Simulation summary

formula  space group  system  method  result
Zr2N2Se  P63/mmc  at 8 GPa  HISS  V/N 14.4 Å³ per atom
Mg2Cd3S4Se  R3m, no. 160  -  hybrid DFT (HSE06)  E_form -1.08 eV atom⁻¹